crystal  case  theory  remark  result
unsupported (100) nanosheet comprising 6 cationic layers of orthorhombic Pca21-HfO2  polar axis c, 1×2 cell, bare, doped with 1 Ti for Hf per 51 Å² cell, dopants in the second cation layer  one-shot HSE06 on r2SCAN+rVV10 orbitals and geometries  not checked against measurements  dissolution energy of rutile TiO2 with displaced host cations forming monoclinic HfO2 -0.015 eV per Ti
unsupported 6-cation-layer ZrO2 (101) slab cleaved from the tetragonal P42/nmc phase  indexed on a 3.6 × 3.6 × 5.2 Å cell, bare, doped with 1 Ti for Zr per 45 Å² cell, dopants in the middle layers  LDA on r2SCAN+rVV10 geometries  not checked against measurements  dissolution energy of rutile TiO2 with displaced host cations forming monoclinic ZrO2 0.280 eV per Ti; absolute change in vacuum-level offset upon doping 0.02 eV
unsupported (100) nanosheet comprising 6 cationic layers of orthorhombic Pca21-Hf0.5Zr0.5O2  polar axis c, Hf and Zr in alternate planes, 1×2 cell, bare, doped with 1 Ti for Hf per 51 Å² cell, dopants in the second cation layer at the face with the lower vacuum level before doping  PBEsol on r2SCAN+rVV10 geometries  not checked against measurements  dissolution energy of rutile TiO2 with displaced host cations forming monoclinic HfO2 -0.001 eV per Ti; ΔE_vac(doped) − ΔE_vac(undoped), both taken as the originally higher-E_vac face minus the originally lower one -0.02 eV